When NdNbB2S [P3m1, No. 156] is calculated with DFT-PBE, the modulus of elasticity in shear is 106 GPa and the modulus of elasticity is 259 GPa. As measured, AlSi2O5(OH) (P-1) has a density of 2.78 g/cm³ (pyrophyllite). We ran r2SCAN+D4 on pyrophyllite (AlSi2O5(OH)) [P-1, No. 2] and found that its crystal density is 2.86 g/cm^3 and its E_hull (compound itself excluded from the hull) is 4 meV/atom. We ran DFT-r2SCAN on In2NbS2 [R3m, No. 160] and found that its net magnetic moment μ is 0.0 Bohr magnetons per atom. When Pb2ZrVO6 [I4mm] is calculated with r2SCAN+U, the modulus of elasticity in shear is 43 GPa. We ran DFT-PBE on CeRu2Al5 [Immm, No. 71] and found that its crystal density is 5.60 g/cm^3, its E_hull (compound itself excluded from the hull) is 135 meV/atom, its cohesion energy is 4.89 eV/atom and its N(EF) is 0.87 per eV per atom. We ran r2SCAN with spin-orbit coupling, self-consistent on TlBiFe2O5 [P4/mmm, No. 123] and found that its self-consistent r2SCAN magnetocrystalline anisotropy constant K is -1.41 MJ/m³ and its self-consistent r2SCAN magnetic anisotropy energy per magnetic atom is -0.527 meV. We ran r2SCAN+rVV10 on PbFCl-type LaSF and found that its net magnetic moment μ is 0.0 Bohr magnetons per atom. When Na2Pd3O7 [C2/m, No. 12] is calculated with DFT-r2SCAN, the volume is 13 Å³/atom. We ran DFT-HSE06 on RbClO4 [Cmcm] and found that its calculated VBM–CBM gap is 7.6 eV. We ran r2SCAN+rVV10 on LiBaPdSi2 [P4/nmm, No. 129] and found that its crystal density is 4.96 g/cm^3, its E_hull (compound itself excluded from the hull) is 79 meV/atom, its cohesion energy is 4.12 eV/atom and its N(EF) is 0.29 per eV per atom. We ran DFT-r2SCAN on LiPd2F5 [Cc, No. 9] and found that its crystal density is 5.18 g/cm^3, its E_hull (compound itself excluded from the hull) is 26 meV/atom and its cohesion energy is 3.60 eV/atom. When Cs2MgPb4 [P2_1, No. 4] (nonmagnetic calculation) is calculated with DFT-PBE, the crystal density is 5.42 g/cm^3 and the cohesion energy is 2.27 eV/atom. We ran DFT-r2SCAN on AgGa2Te3I [Cm, No. 8] and found that its E_f is -0.4 eV/atom. We ran DFT-r2SCAN on Ni2Ga3Bi [R-3m, No. 166] and found that its E_f is -0.3 eV/atom. When AgBiSnSe3 [P3m1, No. 156] is calculated with r2SCAN+rVV10, the E_f is -0.4 eV/atom. When CsRbCl2 [P4/mmm] is calculated with G0W0 from r2SCAN, the calculated smallest vertical QP gap minus fundamental QP gap (G₀W₀ without e–h interaction) is 0.00 eV.